Simulation summary

* GeWO4 (space group C2/m): HSE06 theoretical bandgap 1.08 eV